{"formula": "SrO2 (strontium peroxide)", "sg": "Immm", "case": "(100) facet, 10.5 Å slab", "xc": "DFT-PBEsol", "ionization potential [eV]": 3.2}
{"formula": "(010) In5N2As2Sb surface", "sg": "Cm", "case": "6.0 Å slab", "xc": "DFT-r2SCAN", "ionization potential [eV]": 5.1}
{"formula": "(001) Cs2CaF4 surface", "sg": "I4/mmm", "case": "22.1 Å slab", "xc": "r²SCAN+SOC", "ionization potential [eV]": 6.3}
{"formula": "Cd4ZnSTe4", "sg": "Imm2", "case": "(100) surface, 8.9 Å film", "xc": "vdW-DF3-opt1", "remark": "doubtful: the cells may differ in a second way, such as a distortion that only some of them made, so their differences needn't come from the stated change", "ionization potential [eV]": 5.4}
{"formula": "AuBiO2", "case": "(001)-oriented slab, approximately 12 Å thick, indexed in the ordered unit cell, with Sb on the outermost Bi sites", "xc": "PBEsol+D3(BJ)", "ionization potential [eV]": 5.1}
{"formula": "CdZn2S3", "sg": "R3m", "case": "(11-20) surface, 7.8 Å film", "xc": "DFT-PBEsol", "ionization potential [eV]": 6.1}
{"formula": "GdBiO4", "sg": "P21/c", "case": "(001) surface, 3.9 Å film", "xc": "DFT-HSE06", "ionization potential [eV]": 7.4}
{"formula": "(11-20) RbScTe2 surface", "sg": "R-3m", "case": "8.5 Å slab", "xc": "r²SCAN+D3(BJ)-ATM", "ionization potential [eV]": 4.5}
{"formula": "(001) RbBeF3 surface", "sg": "P2_12_12_1", "case": "18.8 Å slab", "xc": "DFT-PBEsol", "ionization potential [eV]": 7.4}
{"formula": "(010) Pb2HgS2I2 surface", "sg": "C2/m", "case": "6.6 Å slab", "xc": "DFT-PBEsol", "ionization potential [eV]": 5.4}
{"formula": "zinc-blende AlAs", "sg": "F-43m", "case": "(110) surface, 12.1 Å film", "xc": "PBEsol+D3(BJ)", "ionization potential [eV]": 5.3, "experiment": "AlAs (F-43m): ionisation energy = 6 eV"}
{"formula": "ordered SnS0.4Se1.6", "sg": "C2/m", "case": "2D sheet, number of layers: 1", "xc": "BEEF-vdW", "ionization potential [eV]": 6.3}